Relaxed structures from a DFT study of Re on Al's site in GaAlAs2 (P-4m2)

They can include metastable forms and reference structures, such as a clean host or a free molecule. Learned potentials proposed many of the starting structures, and made any amorphous part.

A periodic cell (Al23As48Ga24Re), relaxed in r2SCAN:
96
Lattice="8.0284 0 -11.3381 4.0142 12.0426 -5.6691 8.0284 4.0142 11.3381" pbc="T T T"
Al 10.036 10.036 -14.174
As 10.036 8.029 -12.762
As 10.031 12.038 -12.756
As 14.05 12.086 -12.789
Ga 8.036 4.019 -11.342
Ga 12.044 8.033 -11.346
Ga 8.026 12.039 -11.336
Ga 12.036 12.049 -11.335
As 8.075 2.007 -9.885
As 8.027 6.025 -9.921
As 12.051 6.026 -9.924
As 8.03 10.032 -9.917
As 12.046 10.035 -9.918
As 16.064 14.048 -9.909
Al 6.025 2.007 -8.486
Re 10.039 2.006 -8.504
Al 6.025 6.02 -8.503
Al 10.04 6.02 -8.523
Al 6.023 10.032 -8.506
Al 10.036 10.034 -8.506
Al 14.051 10.035 -8.504
As 6.019 4.018 -7.087
As 10.037 3.971 -7.121
As 6.021 8.027 -7.092
As 10.039 8.021 -7.096
As 14.049 8.027 -7.093
As 6.022 12.038 -7.099
As 10.034 12.041 -7.088
As 14.05 12.042 -7.091
Ga 8.024 4.008 -5.666
Ga 12.049 4.006 -5.666
Ga 8.03 8.025 -5.677
Ga 12.043 8.024 -5.671
Ga 4.024 12.036 -5.669
Ga 8.02 12.034 -5.671
Ga 12.043 12.04 -5.67
Ga 16.056 12.04 -5.67
As 4.012 10.028 -4.251
As 8.035 10.026 -4.252
As 4.016 2.006 -4.249
As 8.03 2.007 -4.24
As 4.016 6.02 -4.247
As 8.033 6.022 -4.248
As 12.044 6.019 -4.248
As 12.045 10.031 -4.248
As 16.058 10.034 -4.248
As 12.036 14.047 -4.25
As 16.056 14.047 -4.247
Al 6.024 10.036 -2.852
Al 2.01 2.006 -2.836
Al 6.021 2.006 -2.833
Al 10.04 2.008 -2.832
Al 2.009 6.023 -2.837
Al 6.022 6.02 -2.836
Al 10.038 6.019 -2.833
Al 14.053 6.018 -2.835
Al 10.039 10.032 -2.836
Al 14.053 10.033 -2.834
Al 10.039 14.048 -2.818
Al 14.047 14.049 -2.836
As 2.008 4.016 -1.43
As 6.023 4.012 -1.419
As 10.039 4.014 -1.418
As 14.053 4.015 -1.418
As 6.026 8.034 -1.426
As 10.039 8.026 -1.422
As 14.05 8.024 -1.421
As 10.042 12.036 -1.419
As 14.05 12.042 -1.425
Ga 4.007 4.016 -0.003
Ga 8.029 4.015 0.002
Ga 12.047 4.013 0.003
Ga 8.03 8.024 -0.002
Ga 12.044 8.027 0.003
Ga 8.035 12.047 0.002
Ga 12.046 12.038 0.001
Ga 16.056 12.045 -0.004
As 8.034 6.021 1.423
As 12.054 6.02 1.424
As 8.027 10.031 1.418
As 12.046 10.033 1.424
As 12.045 14.047 1.42
As 3.975 2.005 1.453
Al 6.025 6.021 2.834
Al 10.044 6.021 2.837
Al 10.036 10.036 2.832
Al 10.043 14.049 2.838
As 10.037 4.013 4.246
As 10.034 8.03 4.247
As 10.036 12.04 4.247
As 6.028 4.017 4.25
Ga 8.033 4.014 5.67
Ga 8.026 8.028 5.669
Ga 12.04 8.03 5.669
Ga 12.042 12.037 5.666
As 8.031 6.021 7.09

A periodic cell (Al23As48Ga24Re, charge -1, atomic moments summing to 0.6 μB), relaxed in r2SCAN:
96
Lattice="8.0284 0 -11.3381 4.0142 12.0426 -5.6691 8.0284 4.0142 11.3381" pbc="T T T"
Al 10.036 6.016 -14.153
Al 10.049 10.042 -14.166
As 10.037 8.032 -12.752
As 10.038 12.047 -12.755
As 14.059 12.134 -12.833
Ga 12.079 12.044 -11.363
Ga 8.019 0.018 -11.323
Ga 8.026 8.03 -11.333
Ga 12.046 8.028 -11.328
Ga 8.038 12.044 -11.333
As 7.98 2.014 -9.871
As 8.021 6.027 -9.916
As 12.038 6.019 -9.917
As 8.026 10.037 -9.91
As 12.045 10.036 -9.913
As 16.061 14.044 -9.927
Re 10.029 2.01 -8.601
Al 6.019 6.02 -8.497
Al 10.03 5.997 -8.505
Al 6.02 10.046 -8.489
Al 10.041 10.026 -8.503
Al 14.053 10.027 -8.506
As 10.034 3.923 -7.162
As 6.014 4.017 -7.084
As 6.021 8.032 -7.085
As 10.031 8.013 -7.093
As 14.044 8.024 -7.087
As 6.024 12.046 -7.072
As 10.04 12.037 -7.094
As 14.056 12.042 -7.101
Ga 4.015 4.018 -5.661
Ga 8.053 4.009 -5.696
Ga 12.012 4.005 -5.693
Ga 4.013 8.033 -5.662
Ga 8.031 8.024 -5.661
Ga 12.034 8.018 -5.667
Ga 12.05 12.045 -5.679
Ga 16.056 12.039 -5.669
Ga 8.042 12.053 -5.65
As 8.025 2.004 -4.26
As 12.041 10.036 -4.257
As 12.08 14.046 -4.251
As 16.078 14.053 -4.25
As 4.016 2.009 -4.239
As 4.009 6.025 -4.237
As 8.026 6.016 -4.248
As 12.039 6.015 -4.246
As 4.021 10.038 -4.245
As 8.035 10.028 -4.25
As 16.059 10.033 -4.241
Al 10.036 2.006 -2.855
Al 2.01 2.007 -2.818
Al 6.033 2.004 -2.837
Al 6.024 6.027 -2.831
Al 10.032 6.023 -2.837
Al 14.041 6.022 -2.835
Al 10.037 10.039 -2.837
Al 14.044 10.039 -2.838
Al 6.03 10.057 -2.832
Al 10.084 14.043 -2.825
Al 14.075 14.052 -2.836
As 2.002 4.012 -1.403
As 6.023 4.015 -1.425
As 10.034 4.01 -1.432
As 14.045 4.013 -1.426
As 6.019 8.04 -1.422
As 10.027 8.03 -1.425
As 14.039 8.033 -1.427
As 10.046 12.038 -1.416
As 14.051 12.045 -1.421
Ga 4.022 3.993 0.019
Ga 8.03 4.008 -0.004
Ga 12.036 4.019 -0.007
Ga 8.022 8.024 0.004
Ga 12.03 8.026 -0.003
Ga 16.038 8.02 0.014
Ga 8.007 12.041 -0.028
Ga 12.043 12.036 0.004
As 8.007 6.014 1.421
As 12.004 6.021 1.421
As 8.03 10.033 1.42
As 12.04 10.03 1.428
As 12.045 14.048 1.425
As 4.056 2 1.477
Al 6.007 6.011 2.841
Al 10.009 6.02 2.836
Al 14.002 6.025 2.844
Al 10.029 10.03 2.837
Al 10.029 14.048 2.829
As 10.036 12.04 4.249
As 6.022 4.006 4.253
As 10.039 4.014 4.253
As 10.033 8.027 4.256
Ga 8.025 4.016 5.671
Ga 8.023 8.025 5.674
As 8.031 6.02 7.101

A periodic cell (Al23As48Ga24Re, charge +1, atomic moments summing to 0.9 μB), relaxed in r2SCAN:
96
Lattice="8.0284 0 -11.3381 4.0142 12.0426 -5.6691 8.0284 4.0142 11.3381" pbc="T T T"
As 10.032 8.03 -12.762
As 10.025 12.033 -12.755
As 14.056 12.093 -12.776
Ga 12.038 8.042 -11.35
Ga 12.014 12.056 -11.326
As 8.075 2.007 -9.899
As 8.019 6.029 -9.92
As 12.055 6.036 -9.921
As 8.027 10.032 -9.917
As 12.045 10.04 -9.918
As 16.065 14.05 -9.899
Al 6.015 2.006 -8.464
Re 10.034 2.011 -8.506
Al 10.036 6.029 -8.542
Al 10.03 10.029 -8.508
Al 14.047 10.04 -8.5
As 6.013 4.023 -7.085
As 10.042 3.967 -7.104
As 6.015 8.028 -7.092
As 10.038 8.011 -7.093
As 14.049 8.03 -7.094
As 6.02 12.039 -7.102
As 10.032 12.039 -7.087
As 14.044 12.045 -7.087
Ga 7.998 4.009 -5.652
Ga 8.023 8.019 -5.683
Ga 12.046 8.022 -5.673
Ga 4.023 12.011 -5.681
Ga 8.016 12.008 -5.682
Ga 12.039 12.034 -5.666
Ga 16.051 12.039 -5.67
Ga 12.079 4.005 -5.649
As 4.008 2.006 -4.253
As 12.022 14.047 -4.256
As 8.024 2.01 -4.234
As 4.013 6.019 -4.248
As 8.031 6.024 -4.245
As 12.039 6.021 -4.245
As 4.002 10.023 -4.248
As 8.038 10.018 -4.25
As 12.045 10.025 -4.248
As 16.056 10.035 -4.25
As 16.042 14.043 -4.247
Al 6.02 10.028 -2.871
Al 6.005 2.005 -2.834
Al 10.037 2.008 -2.824
Al 6.014 6.027 -2.836
Al 10.036 6.015 -2.828
Al 14.057 6.015 -2.84
Al 10.043 10.027 -2.834
Al 14.054 10.032 -2.835
Al 18.061 10.044 -2.842
Al 10.045 14.048 -2.801
Al 14.034 14.048 -2.834
Al 18.05 14.046 -2.837
As 2.006 4.018 -1.435
As 6.022 4.013 -1.419
As 10.036 4.013 -1.414
As 14.049 4.019 -1.414
As 6.026 8.045 -1.422
As 10.04 8.024 -1.422
As 14.046 8.018 -1.423
As 10.042 12.033 -1.42
As 14.047 12.04 -1.427
Ga 8.027 4.02 0.004
Ga 12.043 4.009 0.007
Ga 4.003 4.051 -0.018
Ga 8.035 8.025 -0.003
Ga 12.044 8.029 0.003
Ga 16.063 8.056 -0.018
Ga 8.062 12.049 0.023
Ga 12.051 12.038 0.002
Ga 16.051 12.05 -0.008
Ga 16.043 16.052 0.003
As 3.967 2.008 1.437
As 8.041 6.025 1.424
As 12.066 6.02 1.419
As 8.022 10.029 1.421
As 12.042 10.035 1.422
As 12.044 14.046 1.418
Al 6.034 6.028 2.833
Al 10.052 6.024 2.837
Al 10.035 10.04 2.832
Al 14.044 10.038 2.835
Al 10.052 14.049 2.845
Al 14.048 14.042 2.828
As 6.031 4.022 4.247
As 10.033 4.014 4.243
As 10.028 8.033 4.242
As 10.031 12.041 4.248
Ga 8.037 4.012 5.672
Ga 8.024 8.031 5.667
Ga 12.026 8.03 5.668
Ga 12.036 12.031 5.664
As 8.029 6.022 7.083
Al 10.032 6.021 8.495

A periodic cell (Al11As24Ga12Re, charge +2, net moment 2 μB), relaxed in HSE06:
48
Lattice="-4.0142 -8.0284 -5.6691 4.0142 -8.0284 5.6691 -8.0284 4.0142 5.6691" pbc="T T T"
Al -6.038 -6.016 -2.78
Re -2.008 -6.013 -2.801
As -2.017 -8.004 -1.454
As -1.998 -12.038 -1.408
As -6.035 -8.041 -1.437
As -6.045 -3.987 -1.414
As -2.017 -4.029 -1.444
Ga -4.013 -12.039 -0.001
Ga -4.076 -8.015 0.022
Ga -8.068 -4.071 -0.02
Ga -4.071 -4.03 0.028
As -4.003 -10.033 1.406
As -0.016 -10.018 1.423
As -8.02 -6.037 1.416
As -4.007 -6.023 1.43
As -0.004 -6.021 1.444
As -4.038 -2.01 1.416
As -0.03 -2.013 1.412
As 0.063 -14.046 1.47
As -8.105 -2.007 1.455
Al -6.017 -10.028 2.809
Al -2.021 -10.014 2.84
Al -10.038 -6.055 2.775
Al -6.02 -6.02 2.831
Al -2.031 -2.026 2.839
Al -2.011 -6.022 2.855
Al -6.02 -2.019 2.877
As -6.023 -12.034 4.217
As -6.02 -8.033 4.226
As -6.009 -4.029 4.248
As -2.002 -4.018 4.248
As -6.01 0.006 4.234
As -2.009 -8.032 4.266
As 2.006 -8.03 4.266
Ga -7.997 -7.967 5.645
Ga -4.036 -7.971 5.644
Ga -8.001 3.966 5.638
Ga -0.004 -8.028 5.681
Ga -7.983 -3.986 5.681
Ga -3.998 -4.004 5.669
Ga -7.978 -0.025 5.678
Ga -4.014 -0.019 5.67
As -3.986 -6.012 7.089
As 0.034 -6.018 7.08
As -4.017 -2.01 7.091
Al -6.007 -5.983 8.447
Al -1.975 -6.023 8.493
Al -6.008 -2.006 8.505

A periodic cell (Al11As24Ga12Re, charge +1, net moment 1 μB), relaxed in HSE06:
48
Lattice="-4.0142 -8.0284 -5.6691 4.0142 -8.0284 5.6691 -8.0284 4.0142 5.6691" pbc="T T T"
Al -6.025 -6.015 -2.797
Re -2.006 -6.024 -2.813
As -1.996 -12.032 -1.413
As -6.031 -8.032 -1.431
As -2.01 -8 -1.441
As -6.04 -3.998 -1.416
As -2.017 -4.047 -1.444
Ga -4.009 -12.037 0
Ga -4.045 -8.022 0.013
Ga -8.058 -4.036 -0.007
Ga -4.046 -4.02 0.012
As -4.008 -10.034 1.417
As -0.007 -10.027 1.426
As -8.025 -6.029 1.411
As -4.017 -6.018 1.424
As 0.002 -6.019 1.432
As -8.094 -2.002 1.444
As -4.039 -2.006 1.421
As -0.023 -2.01 1.422
As 0.064 -14.043 1.463
Al -6.021 -10.032 2.823
Al -2.013 -10.024 2.84
Al -10.036 -6.036 2.793
Al -6.025 -6.016 2.831
Al -2.009 -6.018 2.838
Al -2.029 -2.017 2.841
Al -6.03 -2.015 2.866
As -6.026 -12.041 4.227
As -6.023 -8.026 4.228
As -2.007 -8.027 4.249
As -2.001 -4.018 4.246
As -6.023 0.004 4.236
As 2.014 -8.033 4.262
As -6.015 -4.022 4.251
Ga -8.002 -7.995 5.661
Ga -4.026 -8.002 5.65
Ga -0.003 -8.031 5.672
Ga -8.008 -4.002 5.674
Ga -4.002 -4.011 5.67
Ga -8.009 -0.01 5.671
Ga -4.02 -0.012 5.667
Ga -8.008 3.989 5.662
As -3.995 -6.022 7.086
As 0.028 -6.022 7.08
As -4.016 -2.01 7.09
Al -6.008 -6.003 8.466
Al -1.985 -6.022 8.495
Al -6.013 -2.004 8.506

A periodic cell (Al11As24Ga12Re), relaxed in HSE06:
48
Lattice="-4.0142 -8.0284 -5.6691 4.0142 -8.0284 5.6691 -8.0284 4.0142 5.6691" pbc="T T T"
Al -5.999 -6.014 -2.827
As -2.002 -7.987 -1.457
As -2 -4.059 -1.453
As -1.988 -12.035 -1.427
As -6.008 -8.026 -1.437
As -6.021 -4.003 -1.426
Ga -3.998 -12.043 -0.006
Ga -4.005 -8.022 0
Ga -12.021 -4.022 -0.011
Ga -8.034 -4.014 -0.005
Ga -4.01 -4.013 -0.003
As -4.001 -10.037 1.412
As 0.009 -10.035 1.413
As -8.02 -6.025 1.406
As -4.006 -6.014 1.419
As 0.012 -6.021 1.414
As -8.074 -2.007 1.448
As -4.013 -2.004 1.417
As 0.004 -2.008 1.406
As 0.069 -14.055 1.452
Al -6.013 -10.031 2.819
Al -1.995 -10.031 2.829
Al -10.027 -6.017 2.811
Al -6.015 -6.018 2.824
Al -1.993 -6.016 2.826
Re -10.026 -2.003 2.839
Al -6.021 -2.008 2.836
Al -1.999 -2.005 2.828
As -6.014 -12.038 4.224
As -6.011 -8.026 4.227
As -1.995 -8.024 4.235
As 2.022 -8.038 4.242
As -6.008 -4.016 4.237
As -1.991 -4.012 4.236
As -6.009 0.002 4.232
Ga -8.001 -8.025 5.663
Ga -4.007 -8.029 5.658
Ga 0.011 -8.03 5.663
Ga -8.019 -4.013 5.656
Ga -4 -4.011 5.66
Ga -8.016 -0.003 5.654
Ga -4.002 -0.002 5.656
As -3.994 -6.021 7.074
As 0.026 -6.024 7.083
As -4.01 -2.005 7.081
Al -6.002 -6.028 8.48
Al -1.988 -6.02 8.493
Al -6.013 -2.007 8.5

A periodic cell (Al11As24Ga12Re, charge -1, net moment 1 μB), relaxed in HSE06:
48
Lattice="-4.0142 -8.0284 -5.6691 4.0142 -8.0284 5.6691 -8.0284 4.0142 5.6691" pbc="T T T"
Al -6.055 -6.016 -2.834
As -1.978 -7.928 -1.49
As -1.991 -4.115 -1.492
As -2.009 -12.024 -1.445
As -6.006 -8.026 -1.431
As -6.022 -4.007 -1.432
Ga -4.01 -12.04 -0.007
Ga -0.006 -12.045 -0.006
Ga -8.019 -8.022 -0.012
Ga -3.964 -8.017 -0.028
Ga -8.014 -3.992 0.02
Ga -3.975 -4.012 -0.038
As -0.055 -14.047 1.429
As -4.016 -10.031 1.409
As -0.004 -10.043 1.411
As -8.015 -6.023 1.418
As -4.009 -6.01 1.407
As 0.011 -6.019 1.403
As -3.977 -2.007 1.405
As 0.023 -1.998 1.401
As -8.018 -2.011 1.489
Re -10.078 -2.004 2.733
Al 1.998 -10.074 2.83
Al -6.018 -10.035 2.833
Al -2.006 -10.038 2.824
Al -10.024 -5.981 2.83
Al -6.005 -6.021 2.832
Al -1.994 -6.015 2.813
Al -5.978 -2.004 2.824
Al -1.977 -1.992 2.817
As -6.014 -12.039 4.247
As -6.017 -8.029 4.244
As -2.002 -8.023 4.226
As 2.009 -8.044 4.226
As -6.011 -4.01 4.235
As -2 -4.005 4.228
As -6.016 0.001 4.236
Ga -8.042 -4.019 5.644
Ga -8.048 0.006 5.638
Ga -3.999 -8.06 5.681
Ga 0.005 -8.028 5.66
Ga 4.011 -8.022 5.663
Ga -4.008 -4.021 5.661
As -4.024 -6.028 7.081
As -0.028 -6.021 7.083
As -4.011 -2.006 7.079
Al -2.025 -6.017 8.504
Al -6.025 -2.006 8.495

A periodic cell (Al11As24Ga12Re, charge -2), relaxed in HSE06:
48
Lattice="-4.0142 -8.0284 -5.6691 4.0142 -8.0284 5.6691 -8.0284 4.0142 5.6691" pbc="T T T"
Re -2.284 -6.022 -3.028
Al -2.012 -9.931 -2.817
Al -6.044 -6.018 -2.795
As -2.031 -11.992 -1.468
As -1.969 -7.846 -1.51
As -1.981 -4.193 -1.525
As -6.006 -8.032 -1.398
As -6.02 -4.013 -1.392
Ga -4.005 -12.045 0.01
Ga -8.033 -8.012 0.001
Ga -3.927 -8.018 -0.024
Ga -0.052 -8.029 -0.006
Ga -3.931 -4.019 -0.04
Ga -0.06 -3.999 -0.016
Ga -8.02 -3.95 0.058
As -0.221 -14.043 1.26
As -0.015 -10.057 1.418
As -4.011 -10.033 1.427
As -8.031 -6.012 1.431
As -4.015 -6.011 1.425
As 0.013 -6.016 1.422
As -3.996 -2.015 1.417
As 0.011 -1.981 1.417
As -8.148 -2.012 1.572
Al -2.003 -10.056 2.847
Al 1.982 -10.135 2.84
Al -6.022 -10.035 2.838
Al -6.015 -6.008 2.839
Al -1.996 -6.023 2.829
Al 1.994 -6.02 2.847
Al -6.033 -2.003 2.811
Al -1.992 -1.983 2.831
As -6.006 -12.047 4.242
As 1.993 -8.078 4.199
As -6.01 -8.022 4.24
As -2.005 -8.033 4.247
As -2.001 -4.007 4.243
As -6.032 -4.002 4.251
As -6.034 -0.007 4.251
Ga -8.044 -7.988 5.623
Ga -4.007 -8.106 5.716
Ga 0.014 -8.035 5.672
Ga -4.022 -4.024 5.666
As -4.039 -6.037 7.082
As -0.027 -6.029 7.107
As -4.02 -2.006 7.093
Al -2.039 -6.03 8.508
Ga -4.023 -4.046 11.296

A periodic cell (Al11As24Ga12Re, charge +4), relaxed in HSE06 with forces of up to 0.15 eV/Å left:
48
Lattice="-4.0142 -8.0284 -5.6691 4.0142 -8.0284 5.6691 -8.0284 4.0142 5.6691" pbc="T T T"
Al -6.091 -6.026 -2.758
Re -2.029 -5.995 -2.804
As -2.014 -7.919 -1.481
As -1.983 -4.051 -1.471
As -2.014 -12.043 -1.403
As -6.045 -8.053 -1.438
As -6.031 -3.98 -1.434
Ga -8.05 -4.13 -0.071
Ga -4.088 -4.045 0.034
Ga -4.125 -8.019 0.052
As -3.992 -10.038 1.393
As -0.015 -10.013 1.442
As -8.015 -6.035 1.439
As -3.995 -6.023 1.433
As -4.046 -2.016 1.388
As -0.039 -2 1.446
As 0.083 -14.038 1.519
As -0.013 -6.011 1.457
As -8.188 -2.031 1.495
Al -6 -10.025 2.792
Al -2.029 -10.004 2.832
Al -10.033 -6.076 2.779
Al -6.008 -6.038 2.828
Al -2.059 -2.042 2.843
Al -2.02 -6.031 2.866
Al -5.992 -2.033 2.888
As -6.022 -12.018 4.212
As -6.026 -8.051 4.224
As -6.004 -4.049 4.238
As -2.01 -4.027 4.246
As -5.999 0.005 4.218
As -2.005 -8.045 4.272
As 1.99 -8.018 4.276
Ga -8 -7.916 5.617
Ga -4.033 -7.916 5.602
Ga -8 3.927 5.604
Ga -0.012 -8.021 5.687
Ga -7.928 -3.985 5.713
Ga -3.994 -4.004 5.66
Ga -0.014 -4.005 5.66
Ga -7.928 -0.018 5.706
Ga -4.022 -0.03 5.68
As -3.973 -6.012 7.099
As 0.034 -6.006 7.063
As -4.008 -2.02 7.098
Al -5.993 -5.955 8.441
Al -1.96 -6.017 8.491
Al -5.993 -2.005 8.501

A periodic cell (Al11As24Ga12Re, charge -4), relaxed in HSE06:
48
Lattice="-4.0142 -8.0284 -5.6691 4.0142 -8.0284 5.6691 -8.0284 4.0142 5.6691" pbc="T T T"
Re -2.452 -6.032 -2.911
Al -2.071 -9.879 -2.818
Al -4.881 -6.023 -2.306
As -2.107 -11.972 -1.527
As -2.056 -7.852 -1.414
As -2.056 -4.19 -1.445
As -5.979 -8.03 -1.32
As -5.97 -4.014 -1.339
Ga -0.096 -8.054 0.011
Ga -0.096 -3.961 -0.006
Ga -8.029 -3.92 0.012
Ga -3.949 -8.127 0.097
Ga -3.942 -3.883 0.072
As -0.235 -14.037 1.047
As -0.023 -10.128 1.362
As -8.083 -5.98 1.415
As -4.024 -5.993 1.396
As -0.005 -6.007 1.404
As -0.032 -1.917 1.394
As -4.01 -10.146 1.488
As -8.305 -2.001 1.528
As -4.049 -1.899 1.511
Al 1.957 -10.197 2.811
Al -6.048 -10.069 2.824
Al -6.03 -5.979 2.785
Al -2.021 -6.009 2.816
Al 1.966 -6.035 2.846
Al -6.169 -1.967 2.786
Al -1.971 -10.112 2.86
Al -2.006 -1.927 2.87
As 1.938 -8.128 4.15
As -6.005 -12.109 4.165
As -5.999 -8.004 4.15
As -1.996 -8.038 4.2
As -6.09 -3.986 4.226
As -2.014 -3.992 4.233
As -6.086 0.03 4.226
Ga -8.056 -8.011 5.484
Ga -4.06 -4.032 5.633
Ga -4.05 0.037 5.644
Ga -4.008 -8.14 5.654
Ga -0.011 -7.944 5.703
Ga -0.017 -4.131 5.722
As -4.056 -6.066 7.043
As -4.053 -2.007 7.07
As 0.179 -6.048 7.202
Al -1.961 -6.057 8.357
Ga -4.03 -4.035 11.185

A periodic cell (Al11As24Ga12Re, charge -3, net moment 1 μB), relaxed in HSE06:
48
Lattice="-4.0142 -8.0284 -5.6691 4.0142 -8.0284 5.6691 -8.0284 4.0142 5.6691" pbc="T T T"
Re -2.385 -6.019 -2.915
Al -2.072 -9.929 -2.834
Al -4.841 -6.013 -2.271
As -2.097 -11.997 -1.504
As -2.105 -7.896 -1.428
As -2.089 -4.141 -1.438
As -5.968 -4.009 -1.355
As -5.975 -8.021 -1.341
Ga -0.101 -8.042 -0.031
Ga -8.03 -3.961 -0.003
Ga -0.088 -3.982 -0.034
Ga -3.982 -8.138 0.11
Ga -3.97 -3.877 0.089
As -0.209 -14.056 1.08
As -0.034 -10.086 1.358
As -8.077 -5.993 1.415
As -4.03 -5.998 1.393
As -0.028 -6.014 1.393
As -0.043 -1.958 1.384
As -4.016 -10.147 1.495
As -8.227 -2.008 1.487
As -4.043 -1.898 1.516
Al -6.054 -10.068 2.828
Al 1.953 -10.148 2.807
Al -6.031 -5.988 2.787
Al -2.036 -6.013 2.819
Al 1.964 -6.032 2.82
Al -6.136 -1.969 2.803
Al -1.979 -10.093 2.86
Al -2.005 -1.94 2.873
As -6.012 -12.109 4.17
As 1.934 -8.1 4.162
As -6.011 -8.006 4.16
As -2.008 -8.034 4.215
As -6.083 -3.993 4.221
As -2.016 -3.999 4.235
As -6.08 0.035 4.219
Ga -8.057 -8.004 5.512
Ga -4.057 -4.025 5.634
Ga -4.044 0.038 5.636
Ga -4.022 -8.095 5.658
Ga -0.021 -7.937 5.713
Ga -0.025 -4.134 5.73
As -4.056 -6.048 7.054
As -4.049 -2 7.061
As 0.185 -6.046 7.21
Al -1.955 -6.049 8.357
Ga -4.034 -4.06 11.189

A periodic cell (Al11As24Ga12Re, charge +3, net moment 1 μB), relaxed in HSE06:
48
Lattice="-4.0142 -8.0284 -5.6691 4.0142 -8.0284 5.6691 -8.0284 4.0142 5.6691" pbc="T T T"
Al -6.064 -6.016 -2.774
Re -2.027 -6.009 -2.81
As -2.013 -7.983 -1.48
As -1.982 -4.029 -1.482
As -2.005 -12.044 -1.411
As -6.027 -8.046 -1.437
As -6.03 -3.979 -1.417
Ga -8.056 -4.092 -0.054
Ga -4.082 -8.013 0.033
Ga -4.061 -4.039 0.028
As -3.99 -10.033 1.396
As -0.014 -10.018 1.427
As -8.012 -6.031 1.421
As -3.998 -6.026 1.429
As -4.02 -2.015 1.4
As -0.014 -2.007 1.417
As 0.052 -14.055 1.499
As -0.002 -6.017 1.451
As -8.12 -2.01 1.501
Al -6.003 -10.024 2.793
Al -2.019 -10.009 2.831
Al -10.028 -6.057 2.779
Al -6.01 -6.025 2.826
Al -2.023 -2.028 2.83
Al -2.012 -6.022 2.855
Al -5.993 -2.029 2.87
As -6.017 -12.026 4.203
As -6.018 -8.041 4.216
As -6.009 -4.037 4.242
As -2 -4.021 4.244
As -6 0.004 4.217
As -2 -8.039 4.269
As 2.008 -8.024 4.268
Ga -4.034 -7.955 5.615
Ga -7.998 -7.941 5.619
Ga -7.991 3.957 5.614
Ga 0.003 -8.025 5.682
Ga -7.962 -3.979 5.694
Ga -3.994 -3.993 5.653
Ga -0.003 -4.008 5.664
Ga -7.954 -0.024 5.683
Ga -4.012 -0.018 5.667
As -3.987 -6.014 7.083
As 0.03 -6.016 7.071
As -4.009 -2.013 7.097
Al -6.002 -5.963 8.442
Al -1.974 -6.017 8.478
Al -6.002 -2.006 8.505

A periodic cell (Al11As24Ga12Re, charge -2, net moment 2 μB), relaxed in HSE06 with forces of up to 0.17 eV/Å left:
48
Lattice="-4.0142 -8.0284 -5.6691 4.0142 -8.0284 5.6691 -8.0284 4.0142 5.6691" pbc="T T T"
Al -2.007 -9.934 -2.797
Al -5.989 -6.028 -2.849
As -2.027 -12.005 -1.454
As -6.001 -8.014 -1.397
As -1.989 -7.887 -1.418
As -2.004 -4.158 -1.421
As -5.984 -4.032 -1.427
Ga -0.018 -12.076 -0.016
Ga -0.036 -8.054 0.022
Ga -8.037 -8.007 -0.005
Ga -3.958 -8.03 0.023
Ga -7.996 -3.987 -0.011
Ga -3.966 -3.985 0.016
Ga -0.047 -3.981 0.017
As -0.006 -14.056 1.402
As -4.024 -10.06 1.448
As 0.011 -10.083 1.424
As -8.038 -6.004 1.427
As -4.019 -6.003 1.432
As 0.01 -6.014 1.416
As -8.043 -2.017 1.427
As 0.018 -1.963 1.434
As -4.012 -1.968 1.457
Al -6.034 -10.052 2.844
Al -1.99 -10.061 2.836
Al -6.023 -6.014 2.84
Al -1.995 -6.002 2.821
Al 1.99 -6.021 2.846
Re -10.059 -2.008 2.756
Al -6.05 -1.99 2.829
Al -1.989 -1.97 2.843
Al 1.999 -10.142 2.865
As -6.021 -12.058 4.245
As 2.005 -8.071 4.209
As -6.025 -8.031 4.234
As -1.986 -8.018 4.209
As -6.044 -4.004 4.249
As -2.01 -3.997 4.246
As -6.051 0.008 4.257
Ga -3.99 -8.076 5.651
Ga 0.011 -8.025 5.666
Ga 4.003 -8.009 5.656
Ga -4.034 -4.028 5.669
Ga 0 -4.019 5.678
As -4.038 -6.048 7.079
As -0.009 -6.027 7.102
As -4.028 -2.004 7.085
Al -2.03 -6.028 8.497

A periodic cell (Al11As24Ga12Re, charge +2, net moment 2 μB), relaxed in DD-RSH-CAM:
48
Lattice="-4.0142 -8.0284 -5.6691 4.0142 -8.0284 5.6691 -8.0284 4.0142 5.6691" pbc="T T T"
Al -6.04 -6.016 -2.779
Re -2.006 -6.012 -2.796
As -2.019 -8.014 -1.46
As -1.996 -12.039 -1.411
As -6.032 -8.041 -1.442
As -6.047 -3.986 -1.42
As -2.016 -4.02 -1.447
Ga -4.014 -12.036 -0.003
Ga -4.074 -8.017 0.022
Ga -8.068 -4.07 -0.018
Ga -4.07 -4.029 0.025
As -4.003 -10.034 1.413
As -0.017 -10.017 1.426
As -8.019 -6.038 1.423
As -4.006 -6.022 1.433
As -4.038 -2.012 1.424
As -0.031 -2.01 1.414
As 0.06 -14.048 1.478
As -0.005 -6.022 1.452
As -8.101 -2.005 1.457
Al -6.019 -10.028 2.808
Al -2.02 -10.014 2.84
Al -10.04 -6.06 2.773
Al -6.018 -6.02 2.831
Al -2.03 -2.026 2.839
Al -2.013 -6.023 2.856
Al -6.021 -2.02 2.878
As -6.021 -12.033 4.211
As -6.022 -8.034 4.219
As -6.008 -4.03 4.244
As -2.004 -4.018 4.242
As -6.012 0.006 4.228
As -2.008 -8.032 4.262
As 2.004 -8.028 4.262
Ga -7.996 -7.971 5.648
Ga -4.037 -7.972 5.643
Ga -8 3.971 5.638
Ga -0.004 -8.03 5.683
Ga -7.986 -3.984 5.679
Ga -3.998 -4.007 5.671
Ga -7.979 -0.027 5.679
Ga -4.014 -0.017 5.668
As -3.985 -6.015 7.097
As 0.035 -6.016 7.082
As -4.017 -2.009 7.093
Al -6.008 -5.979 8.446
Al -1.972 -6.022 8.493
Al -6.007 -2.005 8.504
